DFT results

Bi4Sb2Te3S6, sheet; r2SCAN meta-GGA (remark: doubtful: it includes the strain energy of another functional's geometry); alloy formation energy referenced to the corresponding Bi<sub>4</sub>Sb<sub>2</sub>Te<sub>9</sub> and Bi<sub>4</sub>Sb<sub>2</sub>S<sub>9</sub> sheets 36.89 meV/atom